Formula	Case	Theory	Specific surface energy [J/m2]
orthorhombic SrH2	(1 0 0) facet	r²SCAN+rVV10	0.64